Simulation summary

crystal & symmetry & functional & result \\
\hline
Sr$_{24}$Ca$_7$MnO$_{32}$ & No. 160 & r2SCAN & shear modulus 60 GPa; Young's modulus 147 GPa \\
sodium metathioborate & No. 167 & r2SCAN & net magnetic moment 0.00 μB/atom \\